* Mg4NbO5 [I4/m, tetragonal]: r²SCAN density 4.549 g/cm³, mean distance to the nearest neighbour 2.076 Å, lattice constant a 6.845 Å, lattice constant c 4.209 Å, mean distance from the Nb site to its 6 nearest neighbours 2.229 Å
* TaMoAu2 [Cmmm, orthorhombic]: GGA-PBEsol density 17.02 g/cm³, mean distance to the nearest neighbour 2.763 Å, lattice constant a 5.526 Å, lattice constant b 8.535 Å, lattice constant c 2.775 Å, mean distance from the Au site to its 12 nearest neighbours 2.854 Å
* MgHg2ZnSe4 [R3m, rhombohedral]: HSE density 6.191 g/cm³, mean distance to the nearest neighbour 2.564 Å, lattice constant a 4.247 Å, lattice constant c 41.57 Å, mean distance from the Se site to its 4 nearest neighbours 2.602 Å
* PdTaNbS4Se2 [Cm, monoclinic]: r²SCAN+D3(BJ) density 6.097 g/cm³, mean distance to the nearest neighbour 2.425 Å, lattice constant a 12.15 Å, lattice constant b 3.301 Å, lattice constant c 9.965 Å, β of the conventional cell 114.7 °
* SrCaTi2O6 [R3, rhombohedral]: r²SCAN density 4.206 g/cm³, mean distance to the nearest neighbour 1.981 Å, lattice constant a 5.332 Å, lattice constant c 15.37 Å, mean distance from Ca to its 6 nearest neighbours 2.348 Å, mean distance from Sr to its 6 nearest neighbours 2.517 Å
* Ti2TaW5 [C2/m, monoclinic]: GGA-PBEsol density 15.71 g/cm³, mean distance to the nearest neighbour 2.714 Å, lattice constant a 5.480 Å, lattice constant b 8.945 Å, lattice constant c 5.483 Å, β of the conventional cell 109.8 °
* Sc2GeTe [R3m]: r²SCAN density 5.097 g/cm³, mean distance to the nearest neighbour 2.794 Å, lattice constant a 4.005 Å, lattice constant c 20.41 Å, shortest distance from Sc to another atom 2.705 Å
* monoclinic wolframite ScNbO4: r²SCAN density 4.781 g/cm³, mean distance to the nearest neighbour 1.944 Å, lattice constant a 4.828 Å, lattice constant b 5.695 Å, lattice constant c 5.101 Å, β of the conventional cell 91.13 °
* cubic BAs [F-43m, cubic], -0.8% [110] uniaxial strain: r²SCAN density 5.224 g/cm³, mean distance to the nearest neighbour 2.065 Å, shortest distance from As to its first shell of neighbours 2.065 Å, longest distance from As to its first shell of neighbours 2.072 Å, mean transverse strain 0.099 %; vs measured: unstrained BAs (F-43m): density 5.22 g/cm³
* Pd2Si [R-3m, rhombohedral]: r²SCAN density 8.999 g/cm³, mean distance to the nearest neighbour 2.446 Å, lattice constant a 4.020 Å, lattice constant c 19.06 Å, shortest distance from Pd to another atom 2.433 Å; vs measured: Pd2Si (Fe2P type, P-62m): density 9.589 g/cm³ (X-ray density)
* Na2ZnSiSe4 [I-42m, tetragonal]: r²SCAN density 4.158 g/cm³, mean distance to the nearest neighbour 2.536 Å, lattice constant a 7.569 Å, lattice constant c 6.348 Å, mean distance from the Zn site to its 4 nearest neighbours 2.494 Å
* Ca2AlTaO6 [Fm-3m]: HSE density 5.662 g/cm³, mean distance to the nearest neighbour 2.051 Å, lattice constant a 7.666 Å, mean distance from the Ca site to its 12 nearest neighbours 2.711 Å
* Al3BN2As2 [P3m1, trigonal]: r²SCAN density 3.988 g/cm³, mean distance to the nearest neighbour 1.921 Å, lattice constant a 3.372 Å, lattice constant c 11.40 Å, mean distance from the As site to its first shell of neighbours 2.237 Å
* LiY2Ag [P4/mmm, tetragonal]: r²SCAN density 4.892 g/cm³, mean distance to the nearest neighbour 3.160 Å, lattice constant a 3.685 Å, lattice constant c 7.315 Å, mean distance from the Li site to its 14 nearest neighbours 3.422 Å
* ordered CaSe0.8Te0.2 [I4/m, tetragonal]: r²SCAN density 3.901 g/cm³, mean distance to the nearest neighbour 2.943 Å, lattice constant a 9.525 Å, lattice constant c 6.043 Å, mean distance from the Ca site to its 6 nearest neighbours 3.016 Å
* TaNbCu3Ti3 [P4mm, tetragonal]: r²SCAN density 8.280 g/cm³, mean distance to the nearest neighbour 2.695 Å, lattice constant a 3.979 Å, lattice constant c 7.701 Å, mean distance from the Ti site to its 12 nearest neighbours 2.837 Å